Simulation summary

We ran RPBE//rev-vdW-DF2 on the reaction RhF6(g) + B2H6(g) → Rh(s) + 2 BF3(g) + 3 H2(g) (remark: this method missed its lab check, putting depositions too far uphill) and found that its reaction energy (electronic) is -13.01 eV, its reaction free energy at 200 °C with each gas at 1 bar is -15.07 eV, its reaction free energy at 300 °C with each gas at 1 bar is -15.44 eV and its reaction free energy at 400 °C with each gas at 1 bar is -15.81 eV. We ran r2SCAN+rVV10//rev-vdW-DF2 on MoO₂F₂ (g) + 3 H₂ (g) = Mo (s) + 2 H₂O (g) + 2 HF (g) (remark: this method missed its lab check, putting depositions too far uphill) and found that its reaction energy (electronic) is 0.23 eV, its reaction free energy at 200 °C with each gas at 1 bar is 0.57 eV, its reaction free energy at 300 °C with each gas at 1 bar is 0.53 eV and its reaction free energy at 400 °C with each gas at 1 bar is 0.51 eV. We ran optB88-vdW//rev-vdW-DF2 on the reaction Ru(acac)3(g) + 3/2 Si2H6(g) → Ru(s) + 3 SiH3OC(CH3)(CHC(CH3)(O))(g) (acac: acetylacetonate) (remark: this method missed its lab check, putting depositions too far uphill) and found that its reaction energy (electronic) is -1.62 eV, its reaction free energy at 200 °C with each gas at 1 bar is -2.07 eV, its reaction free energy at 300 °C with each gas at 1 bar is -2.17 eV and its reaction free energy at 400 °C with each gas at 1 bar is -2.27 eV. We ran RPBE//rev-vdW-DF2 on the overall reaction IrH(CO)₄(g) + (9/2)O₃(g) → Ir(s) + 4CO₂(g) + (9/2)O₂(g) + (1/2)H₂O(g) (remark: this method missed its lab check, putting depositions too far uphill) and found that its reaction energy (electronic) is -17.49 eV, its reaction free energy at 200 °C with each gas at 1 bar is -19.27 eV, its reaction free energy at 300 °C with each gas at 1 bar is -19.68 eV and its reaction free energy at 400 °C with each gas at 1 bar is -20.08 eV. When the reaction Ni(Me-amd)2(g) + Si2H6(g) → NiSi2(s) + HMe-amd(g) + CH3NCCH2(g) + CH2NH(g) + 3 H2(g) (HMe-amd: N,N'-dimethylacetamidine, Me-amd: N,N'-dimethylacetamidinate) is calculated with rev-vdW-DF2 (remark: this method missed its lab check, putting depositions too far uphill), the reaction energy (electronic) is 0.07 eV, the reaction free energy at 200 °C with each gas at 1 bar is -2.65 eV, the reaction free energy at 300 °C with each gas at 1 bar is -3.16 eV and the reaction free energy at 400 °C with each gas at 1 bar is -3.67 eV.